## LaLiF₄ (space group Amm2)
r²SCAN results
density: 4.20 g/cm³
cohesive energy: 5.43 eV/atom

## AlCuNbZr₃ (space group C2)
PBE results
density: 6.61 g/cm³
energy above competing phases: 82 meV/atom
cohesive energy: 5.59 eV/atom
states at Fermi level: 0.92 per eV per atom

## Hg₃IrTm₄ (space group Im3̄m)
r²SCAN results
density: 13.52 g/cm³
energy above competing phases: 57 meV/atom
states at Fermi level: 0.53 per eV per atom

## Al₂TeS₂ (space group Cmc2₁)
r²SCAN+rVV10 results
density: 3.23 g/cm³
cohesive energy: 4.20 eV/atom

## LuLiC (space group P6̄2m)
r²SCAN results
density: 8.58 g/cm³
cohesive energy: 4.71 eV/atom
states at Fermi level: 0.003 per eV per atom

## YSI (space group Pmmn)
r²SCAN+D4 results
density: 3.95 g/cm³
experiment: YSI (hexagonal): density = 4.03 g/cm³ (X-ray density)

## Sr2Pd2SiP (space group P-6m2)
r²SCAN results
density: 5.42 g/cm³
energy above competing phases: 59 meV/atom
cohesive energy: 4.22 eV/atom
states at Fermi level: 0.61 per eV per atom

## PdTa₃Hf₂ (space group P4/mmm)
r²SCAN results
density: 15.00 g/cm³
cohesive energy: 7.02 eV/atom
states at Fermi level: 0.82 per eV per atom

## HfSc₃C₂ (space group R3̄m)
r²SCAN results
density: 5.42 g/cm³
energy above competing phases: 47 meV/atom
cohesive energy: 6.22 eV/atom
states at Fermi level: 0.59 per eV per atom

## GaYGeO₅ (space group P2₁)
r²SCAN results
density: 5.88 g/cm³
cohesive energy: 5.74 eV/atom

## wurtzite LiCl
r²SCAN results
density: 1.72 g/cm³
cohesive energy: 3.51 eV/atom
experiment: LiCl (NaCl structure, Fm-3m): cohesive energy = 3.42 eV per atom; LiCl (rock-salt, Fm-3m): density = 2.068 g/cm³ (298 K)

## MgAgAs-type SnAuSc
r²SCAN results
density: 8.87 g/cm³
energy above competing phases: -167 meV/atom
cohesive energy: 4.42 eV/atom

## scheelite-type MoSrO₄ (space group I4₁/a)
r²SCAN results
density: 4.69 g/cm³
energy above competing phases: -271 meV/atom
cohesive energy: 5.90 eV/atom
experiment: density = 4.662 g/cm³ (scheelite)

## ScLiO₂ (space group I4₁/amd)
r²SCAN results
density: 3.44 g/cm³
energy above competing phases: -67 meV/atom
cohesive energy: 6.07 eV/atom

## SnCaP₂S₆ (space group Pc)
r²SCAN+rVV10 results
density: 3.09 g/cm³
energy above competing phases: 4 meV/atom
cohesive energy: 3.97 eV/atom

## BeLaGe (space group P6̄m2)
r²SCAN results
density: 5.84 g/cm³
states at Fermi level: 0.369 per eV per atom